Computed values

When tetragonal ordered LiIn0.5Ga0.5Sn in P-4m2, #115 is calculated with r2SCAN, the calculated band gap is 0.00 eV. When tetragonal SrCuTeF in P4/nmm, #129 is calculated with DD-r2SCANH with spin-orbit coupling, the calculated band gap is 2.72 eV. When Sr2AsF in Cmcm is calculated with r2SCAN, the calculated band gap is 0.94 eV. When rhombohedral RbPbF3 in R3c, #161 is calculated with HSE06, the calculated band gap is 5.07 eV. When tetragonal BaBe2As2 in I4/mmm, #139 is calculated with PBE, the calculated band gap is 0.14 eV. When orthorhombic CsAuSb in Cmce, #64 is calculated with HSE06 with spin-orbit coupling, the calculated band gap is 1.13 eV. When rhombohedral IrTe6I3 in R-3c, #167 is calculated with HSE06, the calculated band gap is 1.34 eV. When tetragonal Mn4FeIr3 in P4/mmm, #123 is calculated with r2SCAN, the calculated band gap is 0.00 eV. We ran HSEsol on tetragonal GaSbO4 in I4_1md, #109 and found that its calculated band gap is 3.09 eV. We ran TASK on tetragonal LiBC2N4 in I-42d, #122 and found that its calculated band gap is 5.13 eV. We ran HSE06 on rhombohedral KSb2O3Br in R3m, #160 and found that its calculated band gap is 3.95 eV. When InSn2I4Cl in Fmm2 is calculated with HSE06, the calculated band gap is 1.91 eV. When cubic MgRh2Pb in Fm-3m, #225 is calculated with r2SCAN, the calculated band gap is 0.00 eV. We ran HSE06 on tetragonal Cu4TiS4 in I-42m, #121 and found that its calculated band gap is 2.38 eV. When orthorhombic BiSeCl in Pnma, #62 is calculated with HSE06, the calculated band gap is 2.36 eV. We ran r2SCAN on orthorhombic ScIn4 in Cmmm, #65 and found that its calculated band gap is 0.00 eV.